gaseous WCl3Br2, name: dibromotrichlorotungsten by G0W0@ωB97X-D3(BJ)//ωB97X-D3(BJ) (remark: not checked against measurements) → binding energy of occupied level 19 (counted from the highest, with levels of like energy grouped) 25.1 eV, binding energy of occupied level 20 (counted from the highest, with levels of like energy grouped) 26.1 eV
gaseous ZrCl3(hfac), name: trichloro(hexafluoroacetylacetonato)zirconium by G0W0@ωB97X-D3(BJ)//ωB97X-D3(BJ) (remark: not checked against measurements) → binding energy of occupied level 19 (counted from the highest, with levels of like energy grouped) 18.4 eV, binding energy of occupied level 20 (counted from the highest, with levels of like energy grouped) 19.5 eV, binding energy of occupied level 21 (counted from the highest, with levels of like energy grouped) 19.5 eV, binding energy of occupied level 22 (counted from the highest, with levels of like energy grouped) 21.2 eV, binding energy of occupied level 23 (counted from the highest, with levels of like energy grouped) 21.9 eV, binding energy of occupied level 24 (counted from the highest, with levels of like energy grouped) 22.9 eV
gaseous ZrF2(NMe2), name: (dimethylamido)difluorozirconium by G0W0@ωB97X-D3(BJ)//ωB97X-D3(BJ) (remark: not checked against measurements) → binding energy of occupied level 19 (counted from the highest, with levels of like energy grouped) 37.6 eV, binding energy of occupied level 20 (counted from the highest, with levels of like energy grouped) 38.8 eV
gaseous CuCl(NH2), name: amidochlorocopper by G0W0@ωB97X-D3(BJ)//ωB97X-D3(BJ) (remark: not checked against measurements) → binding energy of occupied level 19 (counted from the highest, with levels of like energy grouped) 28.1 eV
gaseous SiH2(NEt2), name: (diethylamido)dihydridosilicon by G0W0@ωB97X-D3(BJ)//ωB97X-D3(BJ) (remark: not checked against measurements) → binding energy of occupied level 19 (counted from the highest, with levels of like energy grouped) 23.3 eV, binding energy of occupied level 20 (counted from the highest, with levels of like energy grouped) 24.5 eV, binding energy of occupied level 21 (counted from the highest, with levels of like energy grouped) 27.9 eV
gaseous Ir(iPr-amd)(C2H4), name: (N,N'-diisopropylacetamidinato)(ethylene)iridium by G0W0@ωB97X-D3(BJ)//ωB97X-D3(BJ) (remark: not checked against measurements) → binding energy of occupied level 19 (counted from the highest, with levels of like energy grouped) 16.8 eV, binding energy of occupied level 20 (counted from the highest, with levels of like energy grouped) 17.5 eV, binding energy of occupied level 21 (counted from the highest, with levels of like energy grouped) 18.7 eV, binding energy of occupied level 22 (counted from the highest, with levels of like energy grouped) 18.8 eV, binding energy of occupied level 23 (counted from the highest, with levels of like energy grouped) 20.2 eV, binding energy of occupied level 24 (counted from the highest, with levels of like energy grouped) 22.3 eV
gaseous GeCl3(Me-amd), name: trichloro(N,N'-dimethylacetamidinato)germane by G0W0@ωB97X-D3(BJ)//ωB97X-D3(BJ) → binding energy of occupied level 19 (counted from the highest, with levels of like energy grouped) 19.0 eV
gaseous MoO2(NMe2)2, name: bis(dimethylamido)dioxomolybdenum by G0W0@ωB97X-D3(BJ)//ωB97X-D3(BJ) (remark: not checked against measurements) → binding energy of occupied level 19 (counted from the highest, with levels of like energy grouped) 26.9 eV, binding energy of occupied level 20 (counted from the highest, with levels of like energy grouped) 27.3 eV, binding energy of occupied level 21 (counted from the highest, with levels of like energy grouped) 27.7 eV, binding energy of occupied level 22 (counted from the highest, with levels of like energy grouped) 27.8 eV
gaseous SiH3(hfac), name: (hexafluoroacetylacetonato)silane by G0W0@ωB97X-D3(BJ)//ωB97X-D3(BJ) (remark: not checked against measurements) → binding energy of occupied level 19 (counted from the highest, with levels of like energy grouped) 20.7 eV, binding energy of occupied level 20 (counted from the highest, with levels of like energy grouped) 20.7 eV, binding energy of occupied level 21 (counted from the highest, with levels of like energy grouped) 21.6 eV, binding energy of occupied level 22 (counted from the highest, with levels of like energy grouped) 22.6 eV, binding energy of occupied level 23 (counted from the highest, with levels of like energy grouped) 24.2 eV, binding energy of occupied level 24 (counted from the highest, with levels of like energy grouped) 25.1 eV
gaseous Mo(cod)(CO)2, name: dicarbonyl(1,5-cyclooctadiene)molybdenum by G0W0@ωB97X-D3(BJ)//ωB97X-D3(BJ) (remark: not checked against measurements) → binding energy of occupied level 19 (counted from the highest, with levels of like energy grouped) 17.6 eV, binding energy of occupied level 20 (counted from the highest, with levels of like energy grouped) 18.3 eV, binding energy of occupied level 21 (counted from the highest, with levels of like energy grouped) 19.6 eV, binding energy of occupied level 22 (counted from the highest, with levels of like energy grouped) 21.6 eV, binding energy of occupied level 23 (counted from the highest, with levels of like energy grouped) 22.1 eV, binding energy of occupied level 24 (counted from the highest, with levels of like energy grouped) 24.4 eV
gaseous Cr(CO)4(PMe3), name: tetracarbonyl(trimethylphosphine)chromium by G0W0@ωB97X-D3(BJ)//ωB97X-D3(BJ) (remark: not checked against measurements) → binding energy of occupied level 19 (counted from the highest, with levels of like energy grouped) 17.8 eV, binding energy of occupied level 20 (counted from the highest, with levels of like energy grouped) 18.3 eV, binding energy of occupied level 21 (counted from the highest, with levels of like energy grouped) 18.3 eV, binding energy of occupied level 22 (counted from the highest, with levels of like energy grouped) 18.8 eV, binding energy of occupied level 23 (counted from the highest, with levels of like energy grouped) 23.1 eV, binding energy of occupied level 24 (counted from the highest, with levels of like energy grouped) 24.9 eV
gaseous SnMe(NMe2)2, name: bis(dimethylamido)(methyl)tin by G0W0@ωB97X-D3(BJ)//ωB97X-D3(BJ) (remark: not checked against measurements) → binding energy of occupied level 19 (counted from the highest, with levels of like energy grouped) 22.0 eV, binding energy of occupied level 20 (counted from the highest, with levels of like energy grouped) 22.6 eV, binding energy of occupied level 21 (counted from the highest, with levels of like energy grouped) 27.0 eV